Calculated properties

Crystal; Symmetry; System; Method; Remark; a_iso(¹¹⁹Sn) [MHz]; ¹¹⁹Sn dipolar hyperfine coupling T (A∥ = a_iso + 2T) [MHz]
rutile tin dioxide; P4₂/mnm; Co dopant on a Sn site, charge 0, spin 1/2, about D2h symmetry, nucleus: Sn with 6 O at 2.06 to 2.07 Å, 5.85 Å from the atom with the most spin, mean of 4 alike; r2SCAN on HSE06 geometries; the isotropic part lacks core polarization; -0.95; -0.11